Calculated properties

A Zn atom (bonded to 4 O; 3.51 Å from the defect) at an O vacancy (charge +2; the missing O was bonded to 2 In and 2 Ga; nearest metals Ga at 2.3 Å, In at 2.3 Å, Ga at 2.6 Å, In at 2.6 Å and In at 3.4 Å) in amorphous oxide with a metal composition of In:Ga:Zn = 4:2:3 was studied in r²SCAN (remark: not checked against measurements; a learned potential made the glass; without the cell's charged background, about 0.2 eV higher per unit of positive charge; with the core hole its sign may differ), where its initial-state Zn 1s binding-energy shift (relative to its element's mean in the defect-free film) equals 0.16 eV and its initial-state Zn 1s binding-energy shift (relative to the same atom without the defect) equals 0.05 eV. the reaction MoCl2* + H* → MoCl* + HCl* on Mo(110) was studied in harmonic transition-state theory on RPBE//rev-vdW-DF2 (remark: probably too high; only an estimate, as no saddle converged), where its log10 of the forward rate constant in s⁻¹ (200 °C, per site at unit coverages) equals -10.7, its log10 of the forward rate constant in s⁻¹ (300 °C, per site at unit coverages) equals -6.1, its log10 of the forward rate constant in s⁻¹ (400 °C, per site at unit coverages) equals -2.8 and its log10 of the backward rate constant in s⁻¹ (300 °C, per site at unit coverages) equals 13.1. Within r²SCAN, an O atom (bonded to 1 In, 1 Ga and 1 Zn; 3.21 Å from the defect) at an O vacancy holding one H (charge -1; as H on metal; the missing O was bonded to 3 In and 1 Ga; nearest metals Ga at 1.5 Å, Zn at 1.9 Å, Ga at 2.2 Å, Zn at 3.2 Å and Ga at 3.3 Å) in amorphous InGaZnO4 (remark: such values missed their lab check; a learned potential made the glass; metals trap two of the electrons, and in HSE06 such forms are almost never as stable as charge +1; the sign means little, as η is near 1) is found to have a quadrupole coupling C_Q of ¹⁷O of -5.37 MHz and a field-gradient asymmetry η of 0.95. the gas-phase dissociation Ta(OEt)3 → Ta(OEt)2 + OEt was studied in r²SCAN-D4//ωB97X-D3(BJ) (remark: not checked against measurements; a ground state's spin is unsure; a structure keeps a stray imaginary mode), where its bond dissociation energy at 0 K equals 4.62 eV.